First-principles data

Calculations on CaSO2 (Aea2) with Hartree-Fock (remark: doubtful: the cell and its end members may not have kept one structure) yield a mixing energy relative to CaO3 and CaS3 in the Aea2 structure of -555.1 meV/atom.